Simulation summary

When Cl on O's site in amorphous InGaZnO4 of low density (4.75 g/cm³) (at an O site originally bonded to Zn at 1.95 Å, Zn at 2.00 Å, Zn at 2.05 Å, In at 2.06 Å) is calculated with HSE06 (relaxed in HSE06) (remark: a learned potential made the glass; not checked against measurements; one site in one model; includes a lasting rearrangement of the glass), the trap depth E_c − E_t (-/+) is -0.11 eV.

When As on the Ta site (As_Ta) in ferroelectric TaLiO3 is calculated with r2SCAN with HSE06 band edges (remark: a further charge may be stable), the q_max (stable charge states) is 1 e and the lowest value of q among the stable charge states is -2 e.

We ran r2SCAN+SOC on hexagonal Rh6MgAs4 (space group P-6m2, #187) (r²SCAN geometry) and found that its Sharvin conductance per unit area through the (0001) plane is 0.307 ×10¹⁵ S/m², its Sharvin conductance per unit area through the (10-10) plane is 0.308 ×10¹⁵ S/m², its Sharvin conductance per unit area through the (11-20) plane is 0.313 ×10¹⁵ S/m² and its Sharvin conductance per unit area through the (10-11) plane is 0.315 ×10¹⁵ S/m².

When a Si atom (in a molecule with no bond to the surface; bonded to 3 C and Cl) of intact adsorbed SiMe3Cl on amorphous Al2O3 with 7.2 OH per nm² (coverage 0.90 per nm²) is calculated with HSE06 ΔSCF on r2SCAN+rVV10 geometries (remark: its lab check passed, but had no case like this; one small patch, and a learned potential made the glass; the surface is metastable, as it has a lower form; at best metastable, as a reacted form is lower), the Si 2p3/2 binding energy (referenced to the vacuum level of the adsorbate-free surface, calibrated to one measured line) is 106.16 eV.

When Si(SiH3)(PH2)(OH)-H in aqueous solution (before the bond indicated by the dash is attacked) is calculated with B3LYP-D4/C-PCM, the r(Si–H_leaving) is 1.489 Å.

We ran rev-vdW-DF2 on CH3N(C)CH2CH2N(CH)CH3 adsorbed on NiAl(110) exposing both Al and Ni atoms (remark: this method missed its lab check) and found that its formation energy E_f with respect to gaseous CH4, NH3 and H2 is 7.07 eV.

We ran r2SCAN-D4/SMD//B3LYP-D4 on the aqueous cleavage of the Ga-P bond of Ga(OH)2(H2O)-PH2 (a cluster model of GaP) by OH⁻ (4 further explicit waters, etchant at 1 mol/L, an alternative to the lowest path found, hydrolysis) (remark: this method missed its lab check; the metal has fewer neighbors than in many solids, so may react far more easily than its film; the metal may hold too few waters; ωB97M-V's barriers on metals are below measured ones) and found that its effective activation Gibbs energy at 25 °C (maximum rise above the lowest preceding minimum, reactants included) is 90.9 kJ/mol.

We ran scalar-relativistic PBE0 on a pair of neutral Sc and Te atoms in vacuum (lowest-energy state found, with respect to the isolated atoms) (remark: not checked against measurements) and found that its two-body interaction energy at 0.6 Å separation is 1047.4 eV, its two-body interaction energy at 0.7 Å separation is 617.4 eV, its two-body interaction energy at 0.8 Å separation is 389.9 eV, its two-body interaction energy at 0.9 Å separation is 258.4 eV, its two-body interaction energy at 1 Å separation is 175.4 eV and its two-body interaction energy at 1.1 Å separation is 119.4 eV.

When dissociative electron attachment to gas-phase AsO2I yielding AsOI⁻ + O is calculated with PBE0-D3(BJ)//ωB97X-D3(BJ) (remark: not checked against measurements), the 0 K thermochemical limit for the reaction is 0.89 eV.

When a Ga atom (neighbours O at 1.92, 1.96, 1.97, 2.09, 2.14 and 2.17 Å; nearest metal Ga at 3.08 Å; 4.97 Å from the defect) at interstitial H (charge 0; as a hydroxyl; nearest metals Ga at 2.4 Å, Ga at 2.6 Å, Ga at 2.6 Å, Ga at 3.2 Å and Ga at 3.2 Å) in amorphous Ga2O3 (a-Ga2O3) is calculated with r2SCAN meta-GGA (remark: a learned potential made the glass; this form is never the stable one in HSE06), the s contribution to the local spin moment in the PAW sphere is 0.012 electrons, the spin-up minus spin-down p occupancy of the atom's PAW sphere is 0.006 electrons and the d-orbital spin population in the atom's PAW sphere is 0.001 electrons.

When Ti replacing Nb at the peak of the γ-surface path for a 1/2[1-11] displacement on (110) in cubic Nb (space group Im-3m, #229) is calculated with PBEsol on r2SCAN geometries (remark: not checked against measurements), the segregation energy at the site closest to the fault plane (negative = bound) is -0.118 eV.

We ran PBE0-D3(BJ)//ωB97X-D3(BJ) on gaseous TaMe (name: methyltantalum) (remark: not checked against measurements) and found that its first vertical ionization energy is 6.71 eV, its AIE is 6.69 eV, its electron affinity (vertical) is 0.62 eV, its adiabatic electron affinity is 0.68 eV and its VDE of the anion is 0.76 eV.

We ran DD-PBE0 on HSE06 geometries on a Ga monovacancy (V_Ga) in hexagonal GaN (charge -1, spin 1, about Cs symmetry, nucleus: Ga with 4 N at 1.92 to 1.95 Å, 1.93 Å from the atom with the most spin, mean of 2 alike) (remark: the sign means little, as η is near 1) and found that its e²qQ/h for ⁶⁹Ga is -10.1 MHz.

When P substituting for Al at the coincidence interface of RuAl(110) with Ti-terminated TiN(111) (solute in place of Al, 1.3 Å away from the interface plane, areal density one solute per 1.64 nm², 13:21 cell matching, rotation angle 11.3°, TiN in-plane strains of 1.7% and -1.2%) is calculated with r2SCAN meta-GGA (remark: not checked against measurements; an idealized interface, with no sites tried inside the TiN), the energy change on moving the solute from a substitutional site in bulk RuAl to the segregation site is -0.10 eV.

When wurtzite AlN with Mg on an Al site paired with a vacant N site at the 180° domain wall on (10-10) (zigzag inversion domain boundary (IDB*), charge state q = +2, defect at fractional coordinates (0.333, 0.667, 0) and (-0.333, 0.333, 0) of the non-polar parent cell, one defect per 93 Å² of wall, planar wall motion) is calculated with r2SCAN+rVV10 (remark: not checked against measurements; uncorrected for its images' field, which can attract the wall), the overall energy barrier for the domain wall to pass the defect, easier direction is 3.703 eV and the E_a for domain-wall motion past the defect (overall, hard direction) is 3.986 eV.

We ran PBEsol ΔSCF on r2SCAN+rVV10 geometries on a Cl atom (bonded to 3 Ru of the surface; one of 3 alike) of reacted Si2Cl6 (split into ClSi (on Ru), 3 × Cl (on Ru) and Cl2Si (on Ru)) on bare (0001)-oriented ruthenium surface (at a coverage of 0.99/nm²) (remark: not checked against measurements; other products may be lower) and found that its Cl 2p3/2 binding energy shift relative to Cl bonded to Si in gas-phase Si2Cl6 (work function of the adsorbate-free surface added) is -2.23 eV.

When O on the Ge site (O_Ge) in zinc-blende Ge0.5Si0.5 (ordered structure, neutral defect, O relaxed off-site, resembling an interstitial–vacancy pair) is calculated with DFT (PBEsol) (remark: from a small supercell, whose images affect the defect strongly; sensitive to a small gap between the defect's levels), the on-site force constant of O along the softest direction is 2.2 eV/Å², the on-site IFC of O (intermediate axis) is 4.2 eV/Å² and the largest eigenvalue of the on-site force-constant matrix of O is 32.3 eV/Å².

We ran r2SCAN-D4//ωB97X-D3(BJ) on the pre-reaction complex of the gas-phase reaction Al(CH3)3 + SiH3OSiOSiH3 → Al(Si(CH3)(OSiH3)2)(CH3)2 (singlet; second reactant: a molecular model of a twofold Si, which is a silylene; surface modeled: silica) (remark: not checked against measurements) and found that its relative enthalpy at 298 K (vs. separated reactants) is -68.9 kJ/mol.

We ran a mean-field microkinetic model on r2SCAN+rVV10//rev-vdW-DF2 (worse than guessing on published processes) on thermal ALD of RhAl on Al/Rh-terminated RhAl(110) from [RhCl(PF3)2]2, then AlH(CH3)2 (doses: 10 Pa for 2 s then 100 Pa for 10 s, with 5 s purges) (remark: this model missed its lab check; growth from the precursor alone may be false; unlimited, CVD-like growth from an endless supply of gas, off the film's composition, with solid Rh2P favoured; the amount may depend on the film's assumed reach; the co-reactant alone keeps depositing its own metal) and found that its net Al growth per cycle at 400 °C is 310 atoms/nm² and its net Rh growth per cycle at 400 °C is 61 atoms/nm².

We ran transition-state theory on r2SCAN+rVV10 on tetrakis(dimethylamido)hafnium adsorbed on a full inhibitor layer of butylphosphonic acid (bound by BuPO3H2 + OH* → PC4H10O3* + H2O; 4.7 per nm²), less one molecule per cell, on a-Ta2O5 with an OH site density of 4.7 sites/nm² (1.27 nm² surface unit cell, gas-phase pressure of 10 Pa) (remark: not checked against measurements; one patch of a glass that a learned potential made; the reference layer relaxed to a lower form; the slab has a lower form; with estimated vibrations) and found that its lg θ_eq for molecular adsorption at 250 °C, with no reactions considered is -7.4.

We ran HSE06 hybrid DFT on Te on Si's site next to a vacancy of Si in diamond cubic Si (space group Fd-3m) (charge -1, spin 1/2, about Cs symmetry, nucleus: Si with 3 Si at 2.35 to 2.36 Å and 1 Te at 2.62 Å, 4.52 Å from the atom with the most spin, mean of 2 alike) (remark: the isotropic part lacks core polarization) and found that its A_iso(²⁹Si) is -9.01 MHz and its b(²⁹Si) (A∥ = a + 2b) is -3.18 MHz.

We ran ωB97M-V/SMD//B3LYP-D4 on the HF-assisted reaction of H2O with Si(OSiH3)(OH)2-F (a fluorinated SiO2 model cluster) that breaks the Si-F bond in aqueous solution (plus 3 explicit H2O, etchant conc. 1 M, proceeding associatively) (remark: this method missed its lab check) and found that its effective activation Gibbs energy at 25 °C (maximum rise above the lowest preceding minimum, reactants included) is 75.3 kJ/mol, its log10 of the per-bond transition state theory rate in s⁻¹ at 25 °C in 1 M etchant is -0.4 and its log k_2 (Eyring, per bond, k_2 in M⁻¹ s⁻¹, 25 °C, infinite dilution) is -0.4.

We ran transition-state theory on HSE06-D3(BJ)//r2SCAN+rVV10 on the reaction O-H* + Hf(MeCp)2Me(OMe) → O-Hf(MeCp)2(OMe)* + CH4 (Hf(MeCp)2Me(OMe) = methoxo(methyl)bis(methylcyclopentadienyl)hafnium) at a full inhibitor layer of acetic acid (bound by AcOH + OH* → C2H3O2* + H2O; 6.7 per nm²), less one molecule per cell, on a-HfO2 with an OH site density of 6.7 sites/nm² (1.19 nm² surface unit cell, gas-phase pressure of 10 Pa) (remark: not checked against measurements; a lower path may exist; a spectator ligand has slipped on or left its metal; a surface atom is drawn up, over an unknown barrier; an unconfirmed saddle; one patch of a glass that a learned potential made; with estimated vibrations) and found that its base-10 logarithm of the unimolecular rate constant from the adsorbed state in s⁻¹ at 250 °C is -7.5.

We ran r2SCAN+rVV10 on polar orthorhombic (Pca21) ZrO2 with Ti on 12.5% of the cation sites ((001) layer biaxially strained by 0%, one Zr28Ti4O64 quasirandom cell, no configurational averaging) and found that its mean BEC of Ti is 5.36 e, its mean BEC of Zr is 5.42 e and its mean BEC of O is -2.71 e.

When a pair of neutral N and Sc atoms in vacuum (lowest-energy state found, with respect to the isolated atoms) is calculated with scalar-relativistic ωB97M-V (remark: not checked against measurements), the two-body interaction energy at 0.9 Å separation is 35.07 eV, the two-body interaction energy at 1 Å separation is 18.34 eV, the two-body interaction energy at 1.1 Å separation is 8.787 eV, the two-body interaction energy at 1.2 Å separation is 3.136 eV, the two-body interaction energy at 1.3 Å separation is -0.281 eV and the two-body interaction energy at 1.4 Å separation is -2.279 eV.

When Al(C2H5)F2(ads) → AlF2(ads) + C2H5(ads) on Al3Ta(110) with Al termination is calculated with r2SCAN+rVV10//rev-vdW-DF2 (remark: this method puts whole depositions too far uphill), the energy change of the surface reaction, each species adsorbed on its own is 0.94 eV.

When a Si dangling bond (backed by three Si, a centre of the Pb family) near the interface of Si2N2O on (001)-oriented Si (0.8 Å into the Si from interface 1, total charge +1, reaction: Si-H + H on an anion → bare Si + H2) is calculated with HSE06 hybrid DFT (remark: one path at one site in one model; the H2 is bound to the site; this method missed its lab check), the forward activation energy is 0.56 eV, the energy of the transition state relative to the final state is 0.40 eV and the reaction energy, ΔE is 0.16 eV.

We ran RPBE on the Ru–vacancy pair moving on the Ti sublattice in α-Ti (space group P63/mmc, #194) (path: the lowest for long-range travel) (remark: a rival form or path lies close; the same calculation in PBEsol missed its lab check) and found that its activation volume for migration (positive when the barrier increases with pressure) is 0.0 Å3, its strain derivative of the migration barrier for biaxial strain in the (001) plane (tensile positive) is 12 meV/%, its min. dE_m/dε over orientations (uniaxial stress ∥ [100], tensile ε > 0) is -25 meV/% and its maximum strain derivative of the migration barrier over orientations, uniaxial stress along [100] (tensile strain positive) is 54 meV/%.

We ran RPA+rSE@PBEsol//r2SCAN+rVV10 on acetylacetone (enol) adsorbed on amorphous SiO2 with 4.1 Si-CH3 per nm² (coverage 0.69 per nm², intact) (remark: not checked against measurements; one small patch, and a learned potential made the glass; at best metastable, as a reacted form is lower in r2SCAN+rVV10) and found that its E_ad (negative values indicate attraction to the surface) is -0.63 eV.

We ran r2SCAN+rVV10 on Sr-doped polar orthorhombic Hf0.5Zr0.5O2 (Pca2₁) with Sr on 3.12% of cation sites and charge-compensating vacancies on 1.56% of O sites ((111) layer biaxially strained by +3%, one Zr16Hf15SrO63 quasirandom cell, no configurational averaging) (remark: not checked against measurements) and found that its a is 5.326 Å, its lattice parameter b is 5.112 Å and its c-axis lattice constant is 5.135 Å.

When ZnCl* on Ir(111) is calculated with r2SCAN+rVV10//rev-vdW-DF2 (remark: the same calculation in rev-vdW-DF2 missed its lab check), the formation energy E_f with respect to solid zinc and gaseous HCl and H2 is -1.90 eV.

We ran r2SCAN on an unrelaxed geometry taken from a crystal on gaseous Hf(C13H21)(C7H7) (C13H21 has SMILES CC(C)(C)c1cc[c-](C(C)(C)C)c1, C7H7 has SMILES C1=CC=C[CH-]C=C1) (from the crystal with space group P21/c, 4 formula units per primitive cell, hypothetical packing copied from the Zr analogue) and found that its energy of the S = 1 state relative to the S = 0 state is 192 kJ/mol.